[LDA on r²SCAN+rVV10 geometries] suspended 6-cation-layer-thick TiO2 membrane cut parallel to the (112) plane of anatase (I41/amd), with 1 × (3 O → 2 N) substitution on each surface per 29 Å² cell (remark: not checked against measurements; these methods wrongly put other TiO2 phases below rutile): energy relative to the bulk rutile (P42/mnm) phase and free NH3 and H2O at 0 K = 1136.5 meV per cation, E_bulk(parent crystal) − E_bulk(rutile, P42/mnm) = -35.8 meV per cation